{"compound": "NiO (bulk)", "space_group": "Fm-3m", "system": "etch reaction NiO(s) + 2 HCOOH(g) → Ni(HCOO)2(g) + H2O(g)", "method": "ωB97M-V//r²SCAN+rVV10", "remark": "only r2SCAN+rVV10 has a lab check's verdict; another spin state is close in energy", "total reaction energy per atom removed [eV]": 1.41}
{"compound": "Sn at the Cu/rock-salt TaN coincidence interface (Cu(111) ∥ TaN(111), Ta-terminated)", "system": "one solute atom per 0.72 nm², matched at 13:9 surface cells, rotated by 13.9°, TaN strained by -2.3% and -2.3%", "method": "DFT (PBEsol)", "remark": "the same calculation in r2SCAN missed its lab check; an idealized interface, with no sites tried inside the TaN; the partner has distorted; the conductor would break within itself first", "Rice-Wang change in cleavage work per impurity atom (negative when embrittling), impurity left on the Cu side of the cleaved interface [eV]": -1.09}
{"compound": "isolated slab with 6 metal-atom layers built from bulk P21/c HfO2 in the (100) orientation", "system": "at -3% biaxial strain, bare", "method": "PBEsol in Quantum ESPRESSO on r²SCAN+rVV10 geometries", "remark": "not checked against measurements", "E_surf (mean of both faces, relative to the equally strained crystal) [J m⁻²]": 1.91}
{"compound": "stepped Si(001)-(2×1) with rebonded SB steps, H-terminated except at the reaction site", "system": "reaction SiH3CH3(g) → SiH2CH3* + H* (dissociative adsorption; SiH2CH3 goes to the Ge atom and H to the Si atom) at two neighbouring rebonded atoms at a step's foot (bare Si and bare Ge), 4.73 nm² cell", "method": "transition-state theory on rev-vdW-DF2//r²SCAN+rVV10", "remark": "r2SCAN+rVV10 missed its lab check on barriers", "common logarithm of the barrier-crossing frequency per free site, in s⁻¹, from the gas at 1 Torr and 600 °C": 4.5, "common logarithm of the barrier-crossing frequency per free site, in s⁻¹, from the gas at 1 Torr and 800 °C": 4.1, "common logarithm of the barrier-crossing frequency per free site, in s⁻¹, from the gas at 1 Torr and 1000 °C": 3.9, "log10 of the rate constant in s⁻¹ from the adsorbed state at 400 °C": 10.6, "log10 of the rate constant in s⁻¹ from the adsorbed state at 600 °C": 11.0, "log10 of the rate constant in s⁻¹ from the adsorbed state at 800 °C": 11.2}
{"compound": "amorphous InGaZnO4", "system": "O atom (bonded to 2 In and 3 Zn; to 1 In and 3 Zn without the defect; 3.28 Å from the defect) at interstitial H (charge -1; as a hydroxyl; nearest metals Zn at 2.4 Å, Zn at 2.5 Å, Ga at 2.5 Å, Ga at 2.5 Å and In at 2.8 Å)", "method": "r2SCAN meta-GGA", "remark": "such values missed their lab check; a learned potential made the glass; metals trap two of the electrons, and in HSE06 such forms are almost never as stable as charge +1", "¹⁷O quadrupolar coupling constant C_Q [MHz]": 2.78, "asymmetry ηQ of the quadrupole coupling tensor": 0.54}
{"compound": "OH-terminated α-cristobalite SiO2(101) with 4.9 single Si-OH groups per nm²", "system": "band of the bend of NH bonded to Hf and N (mixed with the twist of NH2 bonded to Hf and N; the higher in wavenumber of 2 such; one mode per cell) at the reacting site after the step O-HfCl3* + N2H4 → O-HfCl2(NHNH2)* + HCl (earlier: HfCl4 binds at O-H and loses Cl as HCl), 1.6 nm² cell", "method": "rev-vdW-DF2", "remark": "not checked against measurements; the product may have lower forms", "IIR per cell (E ⊥ surface) [km/mol]": 5.0}
{"compound": "HCl-dosed-and-adsorbed Si(100)(2×1)-H (one H atop each dimer atom, 1.7 HCl taken up per nm²)", "system": "reaction HCl(g) → HCl(surface, split or whole), 1.18 nm² cell", "method": "HSE06//r²SCAN+rVV10", "remark": "r2SCAN+rVV10 missed its lab check on metals; a rebuilt layer, which a real surface needn't reach", "mean energy change of the reaction on going from zero to this coverage [eV]": -0.77, "mean reaction energy between 0.8 nm⁻² and this coverage [eV]": -0.77}
{"compound": "isolated system of one neutral titanium atom and one neutral indium atom", "system": "lowest electronic state found, relative to the separate atoms", "method": "scalar-relativistic Hartree-Fock", "remark": "not checked against measurements", "two-body interaction energy at 0.25 Å separation [eV]": 11036.5, "two-body interaction energy at 0.3 Å separation [eV]": 7177.7, "two-body interaction energy at 0.35 Å separation [eV]": 4833.8, "two-body interaction energy at 0.4 Å separation [eV]": 3387.3, "two-body interaction energy at 0.45 Å separation [eV]": 2450.9, "two-body interaction energy at 0.5 Å separation [eV]": 1825.4}
{"compound": "gaseous Al(OH)2", "system": "name: dihydroxoaluminium", "method": "ωB97M-V//ωB97X-D3(BJ)", "remark": "not checked against measurements; a structure keeps a stray imaginary mode", "AIE [eV]": 7.15}
{"compound": "amorphous La2O3", "system": "reaction La-O + HF → La-F + H-O of one molecule with one La-O bond, at one 2.48 Å bond picked as typical, with the attacked La bonded to 7 O, and the leaving O to 4 La at angles of 93°, 98° and 103° to the bond, in the product", "method": "r²SCAN+rVV10", "remark": "a learned potential made the glass; other bonds change too; the molecule falls apart with no barrier; the attacked bond doesn't fully break", "La–O distance (attacked atom to leaving atom) [Å]": 2.89, "La–F_mol distance at the attacked La [Å]": 2.63, "distance between the F of the molecule and the transferred H [Å]": 1.49, "leaving O–transferred H separation [Å]": 0.99}
{"compound": "AlMo3", "space_group": "Pm-3n, #223", "system": "Al self-interstitial (Al(i)), in an open site, not as a dumbbell, lowest such form found", "method": "RPBE + dilute-defect thermodynamics with r²SCAN vibrations", "remark": "not checked against measurements", "lg cd at thermal equilibrium, 400 °C, stoichiometric material, cd per lattice site": -45.4, "log10 ceq (per lattice site) at 400 °C, Al-rich by 0.2 at.%": -41.1, "log10 ceq (per lattice site) at 400 °C, Mo-rich by 0.2 at.%": -49.7}
{"compound": "2H-WS2", "system": "Fe atom occupying a W lattice site (Fe(W))", "method": "r²SCAN+rVV10", "r_min(Fe–S), charge state q = 0 [Å]": 2.26, "off-center displacement of Fe (charge state 0) [Å]": 0.19, "r_min(Fe–S), charge state q = -1 [Å]": 2.27, "off-center displacement of Fe (charge state -1) [Å]": 0.22}
{"compound": "gas-phase dissociation Si(nBu)Cl2⁻ → Si(nBu)Cl + Cl⁻", "method": "ωB97M-V//ωB97X-D3(BJ)", "remark": "not checked against measurements", "ΔE_diss(0 K) [eV]": 2.00}
{"compound": "amorphous 5:1:3 indium-gallium-zinc oxide", "system": "O atom (neighbours Zn at 1.99 Å (which has 4 O), Zn at 1.99 Å (4 O), Ga at 2.05 Å (5 O), In at 2.10 Å (5 O)), defect-free, quenched sample 3", "method": "LAK ΔSCF on r²SCAN geometries", "remark": "not checked against measurements; a learned potential made the glass", "O 1s core-level binding energy shift relative to the O average in the defect-free film [eV]": -0.08}
{"compound": "aqueous-phase reaction of CH3COOH with Ge(OH)3(OSiH3) to form Ge(OH)3(OC(O)(CH3)) and SiH3(OH)", "system": "undissociated molecules at 1 mol/L in pure water, no explicit solvent", "method": "LC-ωPBE-D3(BJ)/SMD//B3LYP-D4", "remark": "checked against only a few measurements", "reaction Gibbs energy ΔrG at 25 °C [kJ mol⁻¹]": 15.0}
{"compound": "a single Co adatom on bare TiN(100)", "method": "r²SCAN+rVV10", "remark": "functionals disagree on its spin", "nearest-neighbor N distance at the saddle point of the minimum-barrier hop [Å]": 2.26, "perpendicular height at the transition state for the most favourable hop, referenced to the clean surface's highest atom [Å]": 1.69, "Bader charge at the saddle point of the lowest-barrier hop [e]": -0.12, "adatom local spin magnetic moment, magnitude, by Hirshfeld analysis at the saddle of the minimum-barrier hop [μ_B]": 2.17}